{"formula": "Ni4Au2CuAgPb8", "sg": "C2/m, No. 12", "case": "pressurized to 1 GPa", "xc": "r²SCAN", "cell length a [Å]": 10.62, "b-axis length [Å]": 8.569, "cell parameter along the c axis [Å]": 9.078, "density [g/cc]": 12.16, "nearest-neighbor distance averaged over all atoms [Å]": 2.657, "min. Pb–1NN distance [Å]": 2.639}